Simulation summary

When an isolated Al adatom on single-layer MoS2 is calculated with transition-state theory on HSE06//r²SCAN+rVV10 with r²SCAN+rVV10's prefactor (remark: the same calculation in r2SCAN+rVV10 missed its lab check on barriers; the program warned about an electronic state; only a scale, as the barrier is under 3 kT), the single-path hopping rate in the most favourable direction at 400 °C is 4.2e+11 s⁻¹.
When a single Ag adatom on Mo(110) is calculated with transition-state theory on PBEsol with r²SCAN+rVV10's prefactor (remark: the same calculation in r2SCAN+rVV10 missed its lab check on barriers), the single-path hopping rate in the most favourable direction at 25 °C is 3.9e+08 s⁻¹, the single-path hopping rate in the most favourable direction at 100 °C is 1.7e+09 s⁻¹, the single-path hopping rate in the most favourable direction at 250 °C is 9.4e+09 s⁻¹ and the single-path hopping rate in the most favourable direction at 400 °C is 2.4e+10 s⁻¹.